With DFT-PBEsol, we obtain for AlRhCo2 (space group Pmmm) a density of states within about 0.2 eV of the Fermi energy of 1.420 states/eV per atom, a mean Fermi speed of 2.169 10⁵ m/s, a spin polarisation of the electronic states near the Fermi level of -27.15 % and a largest atomic spin magnetic moment of 1.043 Bohr magnetons.
With DFT-PBEsol, we obtain for a neutral Te vacancy (site 5 of 6) in a sheet of Bi3SbTe6 (20-atom cell) (remark: doubtful) an E<sub>vac</sub> − E<sub>CBM</sub> of 4.3 eV.
With DFT-HSE06, we obtain for an atomically thin sheet of Tl<sub>2</sub>Ti<sub>2</sub>AsPSe<sub>10</sub> (space group Cm) (2 layers) an E<sub>vac</sub> − E<sub>CBM</sub> of 4.5 eV.
With r²SCAN+D4, we obtain for the (101) surface of Bi2O2Se (space group I4/mmm) (11.1 Å film) an E<sub>vac</sub> − E<sub>CBM</sub> of 3.0 eV.
Calculations on a neutral Cu interstitial in CdO (space group Imm2) (under -1% of biaxial strain in the (110) plane, 32-atom cell, O-rich) with MACE-MPA-0 (machine-learned potential) yield a defect formation enthalpy ΔH<sub>f</sub> of 1.1 eV.
Calculations on tantalum pentoxide(010) (space group Cmmm) (6.6 Å film) with DFT-PBE yield a computed E<sub>gap</sub> of 1.9 eV. When Ta2O5 (phase not stated) is measured, the band gap is 4.0 eV (n-type).
Calculations on In2HfSiO7 (space group Cm) with DFT-r2SCAN yield a volume per atom of 14 Å3/atom.
Calculations on a (10-10) thin film of zinc sulfide (about 10 Å thick) with DFT-r2SCAN yield an ionisation energy of 6.2 eV.
Calculations on full-Heusler FeCo<sub>2</sub>In with DFT (LDA) yield a net spin moment of 1.3 Bohr magnetons per atom.
With LAK, we obtain for BaPbSn<sub>2</sub>O<sub>6</sub> (space group Pmm2) (remark: doubtful) a harmonic mean of the directional hole effective masses of 1.296 mₑ.
With DFT-PBEsol, we obtain for rock-salt yttrium bismuthide(110) (space group Fm-3m) (8.8 Å film) a mean nearest-neighbor separation of 3.072 Å, a vertical distance between the film's topmost and bottommost nuclei of 7.084 Å and a min. internuclear distance of 3.006 Å.
Calculations on an atomically thin sheet of 3R-molybdenum disulfide (3 layers) with PET-OMat-S+D3(BJ) (machine-learned potential) yield a cleaving energy of 0.5 J/m².
Calculations on a neutral Ga vacancy (site 6 of 6) in Ga6P5As (space group P3m1) (36-atom cell) with DFT-r2SCAN yield a computed maximum gap around the Fermi energy of 0.898 eV and a computed occupied-unoccupied gap of 0.000 eV.
Calculations on HfZr<sub>2</sub>SSe<sub>5</sub> (space group Cm) with PBE+D3(BJ) yield a G<sub>H</sub> of 26.75 GPa, a Young's modulus (Voigt–Reuss–Hill average) of 64.54 GPa, a highest Γ-point phonon frequency of the simulation cell of 291.1 cm^-1, an energy relative to the composition-weighted average of Hf<sub>3</sub>SSe<sub>5</sub> and Zr<sub>3</sub>SSe<sub>5</sub> in their Cm forms of -0.497 meV atom⁻¹ and a VRH Poisson's ratio of 0.206.
With DFT-HSE06, we obtain for K<sub>5</sub>NaMnCl<sub>8</sub> (space group Immm) a net spin moment of 0.3 Bohr magnetons per atom.
Calculations on the (11-20) surface of TaNbC2 (space group P-6m2) (5.5 Å film) with RPBE (remark: doubtful: it includes the strain energy of another functional's geometry) yield an E<sub>surf</sub> of 1.9 J/m².